{"formula": "Kr–Nb pair (neutral atoms, isolated)", "case": "lowest electronic state found, head-on collision, by centre-of-mass energy", "xc": "scalar-relativistic CCSD(T)", "remark": "not checked against measurements", "distance of closest approach (at 1 eV) [Å]": 2.284, "distance of closest approach (at 3 eV) [Å]": 2.057, "distance of closest approach (at 10 eV) [Å]": 1.771, "distance of closest approach (at 30 eV) [Å]": 1.481, "distance of closest approach (at 100 eV) [Å]": 1.169, "distance of closest approach (at 300 eV) [Å]": 0.898}